h-boron nitride, boron-carbon pair (BN–CN), at the measured lattice, charge 0, spin 1/2, about C1 symmetry, nucleus: B with 2 N at 1.42 Å and 1 B at 1.60 Å, 1.6 Å from the atom with the most spin
functional: PBEsol on HSE06 geometries
isotropic ¹¹B hyperfine coupling a: 5.66 MHz
axial ¹¹B hyperfine coupling b (A∥ = a + 2b): 5.39 MHz
quadrupole coupling eQVzz/h of ¹¹B: 4.05 MHz
net spin on the atom (in its Voronoi cell): 0.061 electrons